Computed values

* TiVCSi [Pmm2, #25], neutral carbon self-interstitial, 32-atom cell, from the pure elements: vdW-DF2 (remark: doubtful: it includes the strain energy of another functional's geometry) ΔE$_f$ 0.86 eV
* Ta3Mo [I4/mmm], neutral Ta vacancy (site 3 of 3), 32-atom cell, Mo-rich: r²SCAN ΔE$_f$ 2.76 eV
* ordered Cd$_{0.5}$Zn$_{0.5}$Te [R3m, #160], neutral vacancy on the tellurium sublattice (site 4 of 8), 48-atom cell, from the pure elements: GGA-PBEsol ΔE$_f$ 2.42 eV
* Y$_6$As$_3$TeS$_2$ [C2/m, #12], neutral vacancy on the arsenic sublattice (site 1 of 2), 36-atom cell, from the pure elements: SOGGA (remark: doubtful: it includes the strain energy of another functional's geometry) ΔE$_f$ 3.80 eV